DFT results

amorphous AlF3, ligand transfer F* + Al(CH3)3 → CH3* + AlF(CH3)2, which hands CH3 to a top Al atom (originally bonded to 5 F), 1.39 nm² cell; ωB97M-V//r2SCAN+rVV10 (remark: not checked against measurements; one site of one small amorphous model); E$_{ads}$ before reaction (negative = bound) -1.09 eV; ΔE$_{rxn}$ (separated reactants → separated products) -0.26 eV; energy of the adsorbed products relative to the separated reactants, before desorption -1.50 eV; energy change on desorption of the gaseous product 1.25 eV
Si-terminated CsCl-type RuSi(100) with a flat, clean surface, primitive surface cell; PBEsol + Boltzmann transport (remark: the same calculation in r2SCAN missed its lab check on pure metals); 1 - p (0 for a specular surface) 0.677; excess resistivity × film thickness per surface, thick-film limit 21.23 μΩ cm nm; diffuse scattering fraction 1 - p before relaxation (0 for specular scattering) 0.816; thickness-normalized surface resistivity contribution, Δρ·t per surface, thick film, hypothetical perfectly diffuse surface 31.36 μΩ cm nm